Relaxed structures from a DFT study of interstitial Al inside the layer in free-standing monolayer 2H-WS2

They can include metastable forms and reference structures, such as a clean host or a free molecule. Learned potentials proposed many of the starting structures, and made any amorphous part.

A slab (AlS72W36, charge -1, net moment 2 μB), relaxed in r2SCAN+rVV10:
109
Lattice="19.0199 0 0 -9.5099 16.4717 0 0 0 19" pbc="T T F"
S 0 2.177 7.722
S -7.625 15.382 7.722
S 7.625 15.383 7.722
S 6.351 1.835 7.949
S 12.668 1.835 7.949
S -1.61 4.632 7.941
S 1.61 4.632 7.94
S 4.765 4.582 7.949
S 14.255 4.583 7.949
S -3.173 7.337 7.946
S 0 7.34 7.943
S 3.173 7.337 7.946
S -4.742 10.055 7.946
S -1.581 10.068 7.946
S 1.581 10.068 7.946
S 4.742 10.055 7.946
S 7.923 10.053 7.949
S 11.096 10.053 7.949
S -6.303 12.761 7.941
S -3.153 12.801 7.943
S 0 12.806 7.946
S 3.153 12.801 7.943
S 6.303 12.761 7.94
S -4.693 15.549 7.941
S 4.693 15.549 7.941
S -1.569 15.551 7.946
S 1.569 15.551 7.946
S 3.187 1.839 7.953
S 9.51 1.832 7.953
S 15.833 1.84 7.953
S 7.928 4.577 7.955
S 11.092 4.577 7.955
S 6.342 7.319 7.953
S 9.51 7.317 7.955
S 12.678 7.319 7.953
S 9.51 12.791 7.953
W 0 0 8.299
W 4.762 2.749 9.508
W 7.928 2.747 9.516
W 11.091 2.747 9.516
W 14.257 2.749 9.508
W -1.6 2.799 9.494
W 1.6 2.799 9.494
W -3.181 5.516 9.508
W 0 5.517 9.505
W 3.181 5.516 9.508
W 6.343 5.492 9.516
W 9.51 5.49 9.518
W 12.676 5.492 9.516
W -4.754 8.236 9.514
W -1.585 8.245 9.511
W 1.584 8.245 9.511
W 4.754 8.236 9.514
W 7.925 8.231 9.516
W 11.095 8.231 9.516
W -6.323 10.958 9.508
W -3.161 10.976 9.511
W 0 10.981 9.512
W 3.161 10.976 9.511
W 6.323 10.958 9.508
W 9.51 10.972 9.508
W -7.886 13.686 9.494
W -4.731 13.712 9.505
W -1.577 13.72 9.511
W 1.577 13.72 9.511
W 4.731 13.712 9.504
W 7.886 13.686 9.494
W -6.286 16.457 9.494
W -3.142 16.468 9.508
W 0 16.47 9.514
W 3.142 16.468 9.508
W 6.286 16.457 9.494
Al 0 0 10.729
S 3.165 1.827 11.043
S 15.854 1.827 11.043
S 9.51 12.816 11.043
S 6.343 1.831 11.075
S 9.51 1.829 11.079
S 12.677 1.831 11.075
S -1.604 4.615 11.062
S 1.604 4.615 11.062
S 4.757 4.577 11.075
S 7.926 4.575 11.08
S 11.094 4.575 11.08
S 14.263 4.577 11.075
S -3.17 7.332 11.077
S 0 7.333 11.075
S 3.17 7.333 11.077
S 6.339 7.32 11.079
S 9.51 7.319 11.08
S 12.68 7.32 11.079
S -4.745 10.059 11.077
S -1.581 10.068 11.078
S 1.581 10.068 11.077
S 4.744 10.06 11.077
S 7.924 10.063 11.075
S 11.095 10.063 11.075
S -6.314 12.774 11.062
S -3.159 12.805 11.075
S 0 12.807 11.077
S 3.159 12.805 11.075
S 6.314 12.774 11.062
S -4.711 15.552 11.062
S -1.575 15.55 11.077
S 1.574 15.55 11.077
S 4.711 15.552 11.062
S 0 2.133 11.278
S -7.662 15.404 11.278
S 7.662 15.405 11.278

A slab (AlS72W36, charge -1), relaxed in r2SCAN+rVV10:
109
Lattice="19.0199 0 0 -9.5099 16.4717 0 0 0 19" pbc="T T F"
S -0.158 2.338 7.659
S -7.566 15.166 7.66
S 2.989 1.725 7.912
S 6.298 1.803 7.922
S 4.711 4.552 7.922
S 7.906 4.564 7.944
S 1.559 4.706 7.925
S -4.655 15.468 7.925
S 9.502 1.823 7.953
S 12.678 1.844 7.986
S 15.824 1.861 8.022
S 11.085 4.576 7.979
S 14.245 4.599 8.006
S -1.654 4.691 8.006
S 6.331 7.316 7.954
S 9.506 7.311 7.979
S 12.676 7.318 8.008
S -3.182 7.354 8.011
S -0.015 7.379 7.982
S 3.167 7.361 7.957
S -4.731 10.037 8.011
S 11.106 10.036 8.006
S -1.568 10.075 7.998
S 1.602 10.093 7.975
S 4.774 10.09 7.966
S 7.937 10.056 7.987
S -6.274 12.693 8.006
S -3.126 12.768 7.982
S 0.032 12.811 7.975
S 3.212 12.835 7.98
S 6.398 12.845 7.999
S 9.525 12.772 8.022
S -1.551 15.532 7.956
S 1.616 15.56 7.966
S 4.815 15.589 7.999
S 8.056 15.631 8.077
W 0.563 0.326 8.391
W 1.438 2.874 9.437
W -6.301 16.278 9.437
W 12.693 0.007 9.539
W 4.672 2.696 9.457
W 7.886 2.727 9.494
W 11.069 2.743 9.533
W 3.16 5.515 9.501
W 6.305 5.464 9.494
W 9.483 5.474 9.528
W -0.011 5.563 9.544
W 4.759 8.248 9.519
W 7.911 8.213 9.534
W 1.59 8.268 9.538
W 0.026 10.995 9.55
W 3.194 10.998 9.535
W 6.353 10.988 9.539
W -4.697 13.679 9.544
W -1.554 13.714 9.537
W 1.612 13.737 9.535
W 4.795 13.748 9.55
W -3.153 16.449 9.501
W 0.013 16.468 9.518
W 15.857 0.059 9.601
W -1.643 2.848 9.565
W 14.24 2.772 9.568
W 12.655 5.491 9.564
W 15.814 5.545 9.58
W 11.083 8.213 9.564
W 14.262 8.233 9.582
W -1.582 8.264 9.57
W 9.521 10.945 9.569
W 12.71 10.921 9.58
W -3.143 10.968 9.57
W -7.864 13.623 9.566
W 7.98 13.701 9.602
Al 0.114 0.063 10.793
S 3.049 1.759 10.95
S 6.266 1.824 11.035
S 4.714 4.513 11.035
S 9.467 1.826 11.075
S 12.648 1.834 11.108
S 15.825 1.88 11.131
S 7.876 4.547 11.063
S 1.592 4.634 11.082
S 11.053 4.562 11.104
S 14.231 4.593 11.139
S -1.615 4.668 11.126
S 3.182 7.331 11.08
S 6.316 7.284 11.075
S 9.478 7.29 11.104
S 12.66 7.308 11.135
S -3.17 7.354 11.149
S 0.016 7.365 11.123
S -4.725 10.048 11.149
S 7.913 10.035 11.108
S 11.094 10.027 11.139
S -1.55 10.085 11.132
S 1.615 10.087 11.106
S 4.769 10.068 11.093
S -6.273 12.737 11.127
S -3.123 12.802 11.122
S 0.034 12.826 11.106
S 3.199 12.827 11.098
S 6.355 12.795 11.118
S 9.541 12.764 11.131
S -4.7 15.532 11.082
S -1.57 15.56 11.079
S 1.594 15.566 11.093
S 4.749 15.577 11.118
S -0.046 2.195 11.34
S -7.629 15.331 11.341
S 7.774 15.468 11.336

A slab (AlS72W36, charge -1, net moment 2 μB), relaxed in HSE06:
109
Lattice="18.9535 0 0 -9.4768 16.4142 0 0 0 19" pbc="T T F"
S 0 2.174 7.723
S -7.594 15.326 7.723
S 7.595 15.327 7.724
S 6.329 1.828 7.947
S 12.625 1.828 7.947
S -1.603 4.614 7.941
S 1.604 4.614 7.941
S 4.748 4.567 7.947
S 14.206 4.567 7.947
S -3.162 7.311 7.944
S 0 7.314 7.942
S 3.162 7.311 7.944
S -4.726 10.02 7.944
S -1.575 10.033 7.944
S 1.576 10.033 7.944
S 4.727 10.021 7.944
S 7.896 10.019 7.948
S 11.058 10.019 7.948
S -6.283 12.718 7.941
S 6.283 12.719 7.942
S -3.143 12.757 7.941
S 0 12.762 7.944
S 3.143 12.757 7.942
S -4.679 15.496 7.941
S -1.564 15.497 7.944
S 1.565 15.497 7.944
S 4.68 15.496 7.942
S 3.177 1.834 7.953
S 9.477 1.826 7.951
S 15.777 1.834 7.954
S 7.901 4.561 7.953
S 11.053 4.561 7.953
S 6.32 7.294 7.951
S 9.477 7.292 7.953
S 12.634 7.294 7.951
S 9.477 12.746 7.954
W 0.001 0 8.324
W 4.747 2.74 9.503
W 7.901 2.738 9.509
W 11.053 2.738 9.51
W 14.207 2.741 9.503
W -1.594 2.788 9.49
W 1.594 2.788 9.49
W -3.17 5.497 9.503
W 0 5.499 9.499
W 3.17 5.497 9.503
W 6.322 5.473 9.51
W 9.477 5.471 9.512
W 12.632 5.473 9.51
W -4.737 8.208 9.507
W -1.579 8.217 9.505
W 1.579 8.217 9.505
W 4.737 8.208 9.508
W 7.898 8.203 9.51
W 11.056 8.203 9.51
W -6.301 10.92 9.503
W -3.15 10.938 9.505
W 0 10.943 9.505
W 3.151 10.939 9.505
W 6.302 10.92 9.503
W 9.477 10.932 9.503
W -7.86 13.639 9.491
W 7.86 13.64 9.491
W -4.715 13.665 9.499
W -1.571 13.673 9.505
W 1.572 13.673 9.505
W 4.715 13.665 9.5
W -6.265 16.401 9.49
W -3.131 16.411 9.503
W 0 16.412 9.507
W 3.132 16.411 9.503
W 6.266 16.401 9.491
Al 0 0 10.751
S 3.156 1.822 11.033
S 15.798 1.822 11.033
S 9.477 12.77 11.033
S 6.322 1.825 11.064
S 9.477 1.823 11.068
S 12.632 1.825 11.065
S -1.598 4.599 11.052
S 1.598 4.599 11.052
S 4.741 4.562 11.064
S 7.898 4.56 11.069
S 11.055 4.56 11.069
S 14.213 4.562 11.065
S -3.159 7.307 11.066
S 0 7.308 11.065
S 3.159 7.307 11.066
S 6.318 7.295 11.068
S 9.477 7.294 11.069
S 12.636 7.295 11.068
S -4.727 10.025 11.066
S -1.575 10.033 11.066
S 1.576 10.033 11.066
S 4.728 10.025 11.067
S 7.897 10.027 11.065
S 11.058 10.027 11.065
S -6.293 12.73 11.052
S 6.293 12.73 11.053
S -3.148 12.76 11.065
S 0 12.762 11.066
S 3.148 12.76 11.065
S -4.694 15.499 11.052
S -1.569 15.496 11.066
S 1.569 15.496 11.066
S 4.695 15.499 11.052
S 0 2.138 11.276
S -7.625 15.345 11.276
S 7.625 15.345 11.277

A slab (AlS72W36, charge -1), relaxed in HSE06:
109
Lattice="18.9535 0 0 -9.4768 16.4142 0 0 0 19" pbc="T T F"
S -0.158 2.331 7.666
S -7.534 15.111 7.664
S 2.977 1.719 7.916
S 6.275 1.795 7.925
S 4.692 4.537 7.925
S 7.877 4.547 7.947
S 1.548 4.69 7.928
S -4.64 15.41 7.928
S 9.466 1.816 7.957
S 12.63 1.837 7.99
S 15.764 1.855 8.026
S 11.044 4.559 7.984
S 14.192 4.583 8.011
S -1.651 4.67 8.012
S -3.174 7.327 8.016
S 3.153 7.335 7.96
S 6.306 7.29 7.957
S 9.47 7.284 7.984
S 12.63 7.291 8.013
S -0.018 7.352 7.986
S -4.718 10.002 8.016
S -1.566 10.038 8.002
S 7.906 10.019 7.99
S 11.065 9.999 8.011
S 1.593 10.056 7.979
S 4.755 10.053 7.97
S -6.258 12.649 8.012
S -3.118 12.722 7.986
S 9.489 12.724 8.026
S 0.029 12.765 7.979
S 3.199 12.789 7.983
S 6.375 12.799 8.003
S -1.548 15.477 7.96
S 1.607 15.505 7.97
S 4.795 15.535 8.004
S 8.017 15.571 8.071
W 0.559 0.321 8.403
W 1.432 2.864 9.437
W -6.28 16.221 9.436
W 12.646 0.006 9.539
W 4.654 2.687 9.453
W 7.855 2.717 9.493
W 11.028 2.733 9.534
W 6.281 5.444 9.493
W -0.014 5.544 9.544
W 3.146 5.495 9.499
W 9.447 5.454 9.528
W 1.582 8.238 9.537
W 4.739 8.218 9.518
W 7.881 8.183 9.533
W 6.329 10.948 9.539
W 0.023 10.956 9.55
W 3.18 10.959 9.534
W -4.683 13.629 9.543
W -1.551 13.665 9.537
W 1.604 13.688 9.534
W 4.776 13.7 9.549
W -3.144 16.391 9.499
W 0.01 16.409 9.518
W 15.8 0.059 9.6
W 14.186 2.762 9.568
W 17.312 2.835 9.566
W 12.608 5.471 9.564
W 15.756 5.525 9.58
W -1.579 8.235 9.57
W 11.042 8.183 9.564
W 14.21 8.204 9.583
W -3.135 10.929 9.57
W 9.485 10.905 9.568
W 12.663 10.882 9.58
W 11.111 13.576 9.565
W 7.952 13.653 9.6
Al 0.107 0.062 10.804
S 3.033 1.751 10.94
S 6.24 1.817 11.028
S 4.694 4.495 11.028
S 9.431 1.819 11.07
S 12.6 1.827 11.103
S 15.765 1.873 11.126
S 7.846 4.529 11.058
S 11.011 4.545 11.1
S -1.611 4.65 11.121
S 1.583 4.616 11.076
S 14.179 4.576 11.135
S -3.161 7.327 11.144
S 0.014 7.338 11.118
S 3.168 7.304 11.074
S 6.291 7.257 11.07
S 9.442 7.263 11.1
S 12.613 7.282 11.13
S -4.712 10.013 11.144
S -1.548 10.049 11.127
S 4.749 10.032 11.088
S 7.882 9.998 11.103
S 11.052 9.991 11.134
S 1.607 10.051 11.102
S -6.256 12.694 11.121
S 6.331 12.749 11.112
S 9.505 12.716 11.125
S -3.115 12.757 11.118
S 0.032 12.78 11.101
S 3.186 12.782 11.093
S -4.688 15.476 11.075
S -1.568 15.505 11.074
S 1.586 15.511 11.088
S 4.731 15.522 11.112
S -0.047 2.197 11.336
S -7.599 15.275 11.336
S 7.735 15.408 11.334

A slab (AlS72W36, charge -2, net moment 1 μB), relaxed in r2SCAN+rVV10:
109
Lattice="19.0199 0 0 -9.5099 16.4717 0 0 0 19" pbc="T T F"
S -0.045 2.215 7.677
S -7.613 15.324 7.675
S 7.757 15.459 7.781
S 6.326 1.824 7.926
S 9.505 1.829 7.934
S 12.674 1.836 7.941
S -1.621 4.644 7.94
S 4.743 4.565 7.926
S 7.917 4.57 7.937
S 11.089 4.575 7.943
S 14.256 4.586 7.946
S 1.587 4.654 7.903
S -3.174 7.342 7.939
S 3.171 7.343 7.926
S 6.337 7.315 7.934
S 9.507 7.314 7.943
S 12.677 7.318 7.948
S -0.003 7.351 7.929
S -4.738 10.05 7.939
S -1.574 10.071 7.935
S 1.591 10.078 7.929
S 4.756 10.068 7.929
S 7.929 10.057 7.941
S 11.1 10.052 7.946
S -6.298 12.745 7.939
S -3.144 12.792 7.929
S 0.014 12.809 7.929
S 3.178 12.815 7.932
S 6.34 12.793 7.935
S -4.685 15.518 7.904
S -1.564 15.545 7.926
S 1.588 15.555 7.929
S 4.74 15.565 7.936
S 3.125 1.804 7.955
S 15.836 1.845 7.955
S 9.517 12.791 7.955
W 0.148 0.084 8.355
W 15.826 0.006 9.507
W 4.728 2.729 9.483
W 7.911 2.736 9.492
W 11.085 2.744 9.501
W -1.605 2.808 9.498
W 1.512 2.845 9.461
W 14.257 2.754 9.507
W -3.183 5.529 9.507
W 0.004 5.533 9.494
W 3.165 5.514 9.484
W 6.326 5.482 9.492
W 9.501 5.485 9.502
W 12.672 5.491 9.509
W -4.752 8.237 9.509
W 4.755 8.242 9.493
W 7.919 8.227 9.501
W 11.092 8.228 9.509
W -1.582 8.253 9.503
W 1.586 8.255 9.494
W -6.312 10.949 9.506
W -3.153 10.974 9.503
W 0.012 10.987 9.497
W 3.174 10.984 9.494
W 6.334 10.972 9.497
W 9.515 10.968 9.507
W -7.879 13.677 9.498
W -4.716 13.707 9.494
W -1.567 13.716 9.494
W 1.59 13.727 9.494
W 4.759 13.728 9.496
W 7.918 13.702 9.507
W -6.291 16.358 9.461
W -3.151 16.454 9.484
W 0.006 16.467 9.493
W 3.16 16.469 9.497
Al 0.076 0.042 10.764
S 3.108 1.794 10.991
S 6.315 1.821 11.047
S 4.735 4.557 11.047
S 9.497 1.825 11.057
S 12.671 1.83 11.064
S 15.849 1.843 11.053
S -1.606 4.636 11.059
S 1.596 4.628 11.055
S 7.908 4.565 11.055
S 11.083 4.57 11.066
S 14.259 4.583 11.071
S -3.167 7.342 11.075
S 0.006 7.345 11.065
S 3.171 7.333 11.053
S 6.329 7.31 11.057
S 9.5 7.312 11.066
S 12.677 7.318 11.071
S -4.735 10.057 11.075
S -1.569 10.075 11.067
S 1.593 10.076 11.061
S 4.753 10.065 11.059
S 7.921 10.057 11.064
S 11.099 10.056 11.071
S -6.297 12.762 11.059
S -3.145 12.803 11.065
S 0.014 12.812 11.061
S 3.176 12.814 11.057
S 6.334 12.786 11.059
S 9.521 12.803 11.053
S -4.704 15.539 11.055
S -1.573 15.55 11.053
S 1.584 15.554 11.059
S 4.731 15.562 11.058
S -0.025 2.174 11.324
S -7.637 15.361 11.325
S 7.714 15.434 11.281

A slab (AlS72W36, charge -2, net moment 1 μB), relaxed in r2SCAN+rVV10:
109
Lattice="19.0199 0 0 -9.5099 16.4717 0 0 0 19" pbc="T T F"
S -7.567 15.406 7.675
S 7.563 15.406 7.675
S -0.002 2.022 7.786
S 6.352 1.835 7.948
S 12.664 1.835 7.948
S -1.602 4.585 7.938
S 1.599 4.585 7.937
S 4.762 4.579 7.942
S 7.926 4.583 7.944
S 11.09 4.583 7.944
S 14.254 4.579 7.942
S -3.17 7.32 7.931
S -0.002 7.313 7.933
S 3.166 7.32 7.93
S 6.34 7.328 7.935
S 9.508 7.332 7.937
S 12.676 7.328 7.935
S -4.737 10.055 7.927
S -1.579 10.057 7.93
S 1.575 10.057 7.93
S 4.733 10.055 7.927
S 7.925 10.084 7.926
S 11.09 10.084 7.925
S -6.272 12.772 7.903
S -3.143 12.801 7.93
S -0.002 12.801 7.937
S 3.139 12.8 7.93
S 6.268 12.772 7.903
S -4.678 15.556 7.941
S -1.565 15.552 7.941
S 1.561 15.552 7.941
S 4.674 15.556 7.941
S 3.19 1.837 7.956
S 9.508 1.835 7.95
S 15.826 1.837 7.956
S 9.508 12.867 7.954
W 9.508 16.296 8.357
W 9.508 -0.001 9.511
W 14.25 2.75 9.509
W 1.602 2.764 9.509
W 4.766 2.75 9.509
W 7.928 2.754 9.51
W 11.088 2.754 9.51
W 17.413 2.763 9.509
W -3.176 5.502 9.498
W -0.002 5.487 9.498
W 3.172 5.502 9.498
W 6.343 5.502 9.502
W 9.508 5.503 9.503
W 12.673 5.502 9.502
W -4.751 8.235 9.494
W -1.585 8.233 9.495
W 1.581 8.233 9.495
W 4.747 8.235 9.494
W 7.923 8.255 9.493
W 11.093 8.255 9.493
W -6.318 10.976 9.484
W -3.155 10.972 9.495
W -0.002 10.97 9.498
W 3.151 10.972 9.495
W 6.314 10.976 9.484
W 9.508 11.015 9.482
W -7.802 13.744 9.459
W -4.721 13.704 9.495
W -1.573 13.717 9.504
W 1.569 13.717 9.504
W 4.717 13.704 9.495
W 7.798 13.744 9.46
W -6.275 16.459 9.499
W -3.131 16.466 9.508
W 3.127 16.465 9.508
W 6.271 16.46 9.5
Al 9.509 16.386 10.765
S 7.929 10.096 11.046
S 11.087 10.096 11.046
S 9.508 12.887 10.988
S 3.182 1.827 11.055
S 6.349 1.834 11.073
S 9.508 1.837 11.073
S 12.667 1.834 11.073
S 15.834 1.827 11.055
S -1.605 4.595 11.06
S 1.601 4.595 11.06
S 4.759 4.586 11.065
S 7.925 4.591 11.067
S 11.091 4.591 11.068
S 14.258 4.586 11.065
S -3.171 7.325 11.06
S -0.002 7.316 11.058
S 3.167 7.325 11.06
S 6.341 7.338 11.058
S 9.508 7.343 11.056
S 12.675 7.338 11.058
S -4.746 10.061 11.054
S -1.582 10.055 11.062
S 1.578 10.055 11.062
S 4.742 10.061 11.054
S -6.301 12.778 11.055
S -3.153 12.795 11.066
S -0.002 12.795 11.068
S 3.149 12.795 11.066
S 6.297 12.778 11.055
S -4.693 15.546 11.061
S -1.569 15.546 11.077
S 1.565 15.545 11.077
S 4.689 15.546 11.061
S -0.002 2.076 11.28
S -7.614 15.408 11.325
S 7.611 15.408 11.324

A slab (AlS72W36, net moment 1 μB), relaxed in r2SCAN+rVV10:
109
Lattice="19.0199 0 0 -9.5099 16.4717 0 0 0 19" pbc="T T F"
S 3.164 1.834 7.044
S 6.337 1.828 7.032
S 9.509 1.828 7.032
S 12.682 1.834 7.043
S 1.587 4.575 7.043
S 4.755 4.574 7.035
S 7.923 4.574 7.029
S 11.092 4.574 7.035
S 14.26 4.575 7.042
S -3.175 7.313 7.043
S 0.002 7.312 7.044
S 3.17 7.32 7.035
S 6.338 7.319 7.028
S 9.508 7.319 7.028
S 12.677 7.32 7.034
S -4.756 10.063 7.031
S -1.587 10.06 7.035
S 1.583 10.063 7.031
S 4.754 10.063 7.029
S 7.923 10.064 7.028
S 11.092 10.064 7.029
S -6.342 12.81 7.032
S -3.172 12.809 7.03
S -0.001 12.809 7.03
S 3.169 12.81 7.031
S 6.338 12.808 7.034
S 9.508 12.808 7.035
S -7.933 15.555 7.044
S -4.76 15.557 7.035
S -1.587 15.556 7.03
S 1.587 15.557 7.035
S 4.76 15.555 7.044
S 7.923 15.551 7.042
S -0.005 1.83 7.072
S 15.851 1.83 7.072
S -1.586 4.57 7.072
W 4.759 2.745 8.597
W 7.923 2.745 8.591
W 11.088 2.745 8.597
W 17.433 2.743 8.629
W 1.598 2.763 8.612
W 14.248 2.763 8.612
W 0.023 5.491 8.612
W 3.176 5.493 8.601
W 6.342 5.491 8.591
W 9.504 5.491 8.591
W 12.671 5.493 8.6
W 15.824 5.492 8.611
W -1.587 8.234 8.601
W 1.587 8.238 8.597
W 4.757 8.236 8.591
W 7.923 8.234 8.589
W 11.089 8.236 8.591
W 14.259 8.238 8.597
W -3.172 10.98 8.592
W -0.001 10.98 8.592
W 3.17 10.978 8.591
W 6.339 10.975 8.591
W 9.508 10.975 8.591
W 12.677 10.978 8.591
W -4.756 13.724 8.592
W -1.587 13.724 8.591
W 1.583 13.724 8.592
W 4.752 13.719 8.597
W 7.923 13.716 8.601
W 11.095 13.719 8.597
W 6.348 16.447 8.611
W 9.499 16.447 8.612
W -6.342 16.47 8.601
W -3.171 16.47 8.592
W -0.002 16.47 8.592
W 3.168 16.47 8.601
S 0.032 1.808 10.179
S 3.184 1.829 10.163
S 6.343 1.827 10.154
S 9.504 1.827 10.154
S 12.663 1.829 10.163
S 15.815 1.809 10.179
S -1.587 4.612 10.179
S 1.607 4.587 10.178
S 4.765 4.577 10.157
S 7.923 4.575 10.153
S 11.082 4.577 10.156
S 14.24 4.587 10.177
S -3.18 7.332 10.162
S 0.007 7.332 10.163
S 3.177 7.328 10.157
S 6.341 7.32 10.152
S 9.506 7.32 10.152
S 12.67 7.328 10.156
S -4.758 10.069 10.154
S -1.587 10.069 10.155
S 1.585 10.069 10.154
S 4.755 10.063 10.152
S 7.923 10.061 10.152
S 11.092 10.063 10.152
S -6.338 12.806 10.154
S -3.171 12.81 10.152
S -0.002 12.81 10.152
S 3.165 12.806 10.154
S 6.335 12.798 10.156
S 9.512 12.798 10.156
S -7.92 15.541 10.163
S 4.747 15.541 10.162
S 7.923 15.527 10.178
S -4.752 15.552 10.155
S -1.586 15.554 10.152
S 1.579 15.552 10.155
Al 17.433 2.745 11.972

A slab (AlS72W36, net moment 1 μB), relaxed in HSE06:
109
Lattice="18.9535 0 0 -9.4768 16.4142 0 0 0 19" pbc="T T F"
S 3.155 1.83 7.024
S 6.317 1.824 7.011
S 9.477 1.824 7.011
S 12.64 1.83 7.024
S 1.583 4.561 7.023
S 4.741 4.56 7.014
S 7.897 4.56 7.008
S 11.054 4.56 7.014
S 14.212 4.561 7.023
S -3.162 7.289 7.024
S 0.003 7.289 7.024
S 3.16 7.296 7.014
S 6.318 7.295 7.007
S 9.477 7.295 7.007
S 12.635 7.297 7.014
S -4.738 10.03 7.011
S -1.579 10.028 7.015
S 1.579 10.031 7.011
S 4.739 10.03 7.008
S 7.898 10.031 7.007
S 11.056 10.031 7.008
S -6.318 12.767 7.011
S -3.16 12.766 7.01
S 0.001 12.767 7.009
S 3.16 12.768 7.011
S 6.318 12.765 7.014
S 9.478 12.765 7.014
S -7.904 15.503 7.023
S -4.742 15.504 7.015
S -1.579 15.504 7.009
S 1.583 15.505 7.015
S 4.746 15.504 7.024
S 7.898 15.499 7.023
S -0.002 1.826 7.053
S 15.799 1.826 7.054
S -1.579 4.556 7.054
W 3.159 0 8.576
W 6.319 0 8.567
W 9.476 0 8.567
W 12.636 0.001 8.576
W -1.578 2.737 8.607
W 4.745 2.736 8.572
W 7.897 2.737 8.566
W 11.05 2.736 8.572
W 1.595 2.754 8.588
W 14.2 2.754 8.588
W 0.025 5.476 8.588
W 3.167 5.475 8.575
W 6.322 5.474 8.565
W 9.473 5.474 8.565
W 12.628 5.476 8.575
W 15.771 5.475 8.588
W -4.742 8.212 8.572
W -1.58 8.208 8.576
W 1.583 8.212 8.572
W 4.743 8.209 8.565
W 7.898 8.207 8.563
W 11.052 8.209 8.565
W -6.319 10.942 8.566
W -3.16 10.944 8.567
W 0.001 10.944 8.567
W 3.16 10.943 8.566
W 6.319 10.938 8.565
W 9.476 10.938 8.565
W -7.894 13.673 8.572
W -4.738 13.678 8.567
W -1.579 13.679 8.565
W 1.579 13.678 8.567
W 4.736 13.674 8.572
W 7.898 13.67 8.576
W 6.327 16.392 8.588
W 9.469 16.392 8.588
S 0.034 1.805 10.149
S 3.175 1.824 10.133
S 6.323 1.822 10.124
S 9.471 1.822 10.125
S 12.62 1.825 10.133
S 15.762 1.805 10.148
S -1.579 4.598 10.148
S 1.604 4.573 10.148
S 4.751 4.562 10.126
S 7.897 4.561 10.122
S 11.044 4.562 10.126
S 14.19 4.574 10.147
S -3.168 7.309 10.133
S 0.008 7.31 10.133
S 3.168 7.304 10.126
S 6.321 7.297 10.121
S 9.475 7.297 10.121
S 12.627 7.305 10.127
S -4.74 10.036 10.125
S -1.579 10.037 10.125
S 1.581 10.036 10.124
S 4.74 10.03 10.122
S 7.898 10.028 10.121
S 11.055 10.03 10.122
S -6.314 12.763 10.124
S -3.158 12.767 10.122
S 0 12.767 10.122
S 3.156 12.764 10.124
S 6.315 12.755 10.126
S 9.481 12.754 10.126
S -7.889 15.488 10.133
S -4.733 15.499 10.125
S -1.579 15.502 10.122
S 1.575 15.5 10.125
S 4.731 15.489 10.133
S 7.898 15.474 10.147
Al -1.58 2.738 11.993

A slab (AlS72W36, charge +1), relaxed in HSE06:
109
Lattice="18.9535 0 0 -9.4768 16.4142 0 0 0 19" pbc="T T F"
S 9.443 1.835 7.531
S 12.602 1.836 7.503
S 15.763 1.843 7.493
S 0.02 1.927 7.505
S -1.593 4.585 7.514
S 11.025 4.578 7.521
S 14.189 4.584 7.502
S -3.17 7.316 7.514
S 0.004 7.297 7.532
S 12.61 7.32 7.531
S -1.586 10.041 7.531
S 1.583 10.031 7.536
S -0.011 12.77 7.532
S 3.161 12.765 7.533
S 7.82 15.435 7.506
S 1.557 15.504 7.515
S 4.711 15.503 7.515
S 6.28 1.83 7.589
S 4.725 4.535 7.593
S 1.598 4.551 7.574
S 7.872 4.567 7.556
S 3.165 7.29 7.56
S 6.313 7.299 7.569
S 9.458 7.315 7.556
S 4.747 10.031 7.56
S -4.753 10.053 7.55
S 7.912 10.057 7.594
S 11.033 10.062 7.589
S -3.187 12.784 7.575
S 6.336 12.757 7.575
S -1.605 15.506 7.551
S 3.157 1.739 7.684
S -6.359 12.814 7.681
S 9.55 12.813 7.684
S -7.871 15.488 7.738
S -4.799 15.517 7.681
W 18.82 0.079 8.957
W 6.339 0.008 9.147
W 9.472 0.007 9.087
W 12.611 0.011 9.067
W 15.747 0.03 9.066
W 7.887 2.744 9.117
W 11.036 2.749 9.074
W 14.184 2.755 9.056
W 17.326 2.764 9.065
W -0.011 5.478 9.096
W 3.155 5.481 9.136
W 6.309 5.476 9.13
W 9.463 5.481 9.102
W 12.616 5.484 9.074
W 15.773 5.489 9.067
W -1.585 8.21 9.081
W 1.575 8.211 9.1
W 4.733 8.212 9.122
W 7.89 8.214 9.131
W 11.045 8.214 9.117
W 14.208 8.21 9.087
W -3.154 10.941 9.109
W 0 10.944 9.089
W 3.154 10.947 9.101
W 6.309 10.944 9.136
W 12.64 10.922 9.147
W -1.574 13.677 9.109
W 1.575 13.684 9.082
W 4.729 13.687 9.097
W 1.581 2.749 9.153
W 4.732 2.734 9.185
W 9.476 10.951 9.185
W -4.714 13.666 9.2
W 7.888 13.673 9.154
W -7.861 13.703 9.343
W -6.32 16.372 9.343
S 12.616 1.838 10.622
S 15.741 1.856 10.616
S -1.619 4.581 10.633
S 11.051 4.564 10.642
S 14.194 4.572 10.622
S -3.166 7.296 10.636
S -0.015 7.302 10.65
S 12.636 7.288 10.65
S 1.576 15.51 10.637
S 4.701 15.527 10.634
S 6.345 1.834 10.711
S 9.484 1.829 10.65
S -0.054 1.89 10.67
S 1.558 4.596 10.685
S 4.735 4.585 10.708
S 7.9 4.568 10.676
S 3.145 7.314 10.679
S 6.309 7.302 10.686
S 9.473 7.29 10.676
S -4.713 9.998 10.672
S -1.569 10.021 10.651
S 1.571 10.037 10.655
S 4.716 10.036 10.679
S 7.875 10.022 10.708
S 11.062 10.004 10.71
S -3.105 12.736 10.701
S 0.014 12.765 10.651
S 3.146 12.778 10.651
S 6.278 12.769 10.686
S -1.538 15.499 10.672
S 7.815 15.519 10.671
S 3.149 1.867 10.777
S -6.233 12.65 10.762
S 9.436 12.755 10.778
S -4.594 15.489 10.762
Al -9.018 16.152 11.28
S -7.228 15.116 11.507
